Task: estimate the hybrid DFT (HSE06) result for a gold-on-iron substitution (site 1 of 4) in monoclinic Nb3CrFe8 (Cm) (sublattice concentration 1/24) (remark: doubtful: the cell isn't fully relaxed).
Answer: substitution energy -0.95 eV

Q: What does hybrid DFT (HSE06) give for Cd substituting for Ca in Ca3TlN (Pm-3m) (1 in 24) (remark: doubtful)?
A: The substitution energy is 1.29 eV.

Q: What does hybrid DFT (HSE06) give for a sulfur-on-oxygen substitution (site 4 of 4) in monoclinic Zn3Ta2O8 (C2/c) (sublattice concentration 1/16)?
A: The substitution energy is 2.80 eV.

Task: estimate the optB88-vdW result for a bismuth-on-selenium substitution in fischesserite (Ag3AuSe2) (sublattice concentration 1/8) (remark: doubtful: it includes the strain energy of another functional's geometry).
Answer: substitution energy 0.88 eV

Task: estimate the DFT (r2SCAN) result for a hafnium-on-titanium substitution in cubic TiW2 (Fd-3m) (sublattice concentration 1/8).
Answer: substitution energy -0.59 eV

Q: What does DFT (PBEsol) give for Ge substituting for Ga in InGa3PSb3 (R3m) (1 in 12)?
A: The substitution energy is 0.95 eV.

Q: What does DFT (LDA) give for Sc substituting for Mg in CsK3Mg2Pb2 (Pm) (1 in 8) (remark: doubtful: it includes the strain energy of another functional's geometry)?
A: The substitution energy is 1.27 eV.

Q: What does PET-MAD-S 1.6 (machine-learned potential) give for Pd substituting for Ag in SrAu2Ag2 (I4/mmm) (1 in 10)?
A: The substitution energy is -0.18 eV.

Q: What does OFR2 give for a lanthanum-on-molybdenum substitution in trigonal molybdenum mononitride (P3m1) (sublattice concentration 1/18) (remark: doubtful: it includes the strain energy of another functional's geometry)?
A: The substitution energy is 0.81 eV.

Task: estimate the hybrid DFT (HSE06) result for a chlorine-on-selenium substitution (next to 1 Be) in monoclinic MgBeSe2 (Cm) (sublattice concentration 1/24).
Answer: substitution energy 1.19 eV

Q: What does PET-MAD-S 1.6 (machine-learned potential) give for a chlorine-on-selenium substitution in triclinic Hf2TaS4Se2 (P-1) (sublattice concentration 1/8) (remark: doubtful: it includes the strain energy of another functional's geometry)?
A: The substitution energy is -0.80 eV.

Task: estimate the r2SCAN+rVV10 result for a zinc-on-magnesium substitution in tetragonal MgScCo4B4 (P4/mmm) (sublattice concentration 1/4).
Answer: substitution energy 0.77 eV